Calculated properties

Calculations on Ga₂SiS (space group I4̄2d, #122) (uniaxial strain ε = +1% along [100]) with r²SCAN+D4 yield an E_strain of 0.471 meV/atom and a uniaxial stress (tension positive) of 0.718 GPa.
With DFT (r2SCAN), we obtain for MgCu₂SiSe₄ (space group Pmn2₁, #31) (+6.75% [010]/[100] shear strain) an E_strain of 7.553 meV/atom and a shearing stress of 1.634 GPa.
With MS1, we obtain for zinc silicon nitride (space group R3m, #160) (+6.75% [11̄00]/[0001] shear strain) an E_strain of 11.37 meV/atom and a shearing stress of 5.136 GPa.
Calculations on Cs₂Rb₂BeAsP (space group R3m, #160) (+2.25% biaxial strain parallel to (0001), zero out-of-plane strain) with r²SCAN+D3(BJ)-ATM yield an E_strain of 4.432 meV/atom and an average of the two in-plane principal stresses (tension taken as positive) of 0.765 GPa.
With GFN1-xTB (tight binding), we obtain for 3C-SiC (space group F-43m) (+1.5% biaxial strain in the (111) plane) an E_strain of 7.590 meV/atom and an average of the two in-plane principal stresses (tension taken as positive) of 7.018 GPa.
Calculations on MgYAuGa (space group F-43m) (+2% uniaxial strain along [110], other dimensions held) with TM (remark: doubtful: the cell may not be fully relaxed) yield an E_strain of 3.711 meV/atom and a uniaxial stress (tension positive) of 2.930 GPa.
Calculations on MgB₂C₂ (space group Pnnm, #58) (+5.4% [010]/[001] shear strain) with CHGNet 0.3.0 (machine-learned potential) yield an E_strain of 2.926 meV/atom and a shearing stress of 1.844 GPa.
Calculations on LaYTl₂S₄ (space group P2/m, #10) (+2.4% biaxial strain parallel to (001), zero out-of-plane strain) with DFT-PBEsol yield an E_strain of 10.38 meV/atom and an average of the two in-plane principal stresses (tension taken as positive) of 2.499 GPa.
Calculations on alpha-SrSiO3 (space group C2/c) (+0.8% biaxial strain in the (100) plane) with DFT (r2SCAN) yield an E_strain of 0.941 meV/atom and an average of the two in-plane principal stresses (tension taken as positive) of 1.248 GPa.
With DFT (r2SCAN), we obtain for CsRbHCl (space group R3m, #160) ((0001) in-plane biaxial strain of +0.8%) an E_strain of 0.248 meV/atom and an average of the two in-plane principal stresses (tension taken as positive) of 0.142 GPa.
With MACE-MPA-0 (machine-learned potential), we obtain for TiZn₂Si (space group P4/mmm, #123) ((001) in-plane biaxial strain of +2%) an E_strain of 7.961 meV/atom and an average of the two in-plane principal stresses (tension taken as positive) of 4.289 GPa.
Calculations on chalcopyrite copper gallium selenide (space group I4̄2d, #122) (uniaxial strain ε = +1.6% along [100]) with DFT (LDA) yield an E_strain of 0.975 meV/atom and a uniaxial stress (tension positive) of 0.940 GPa.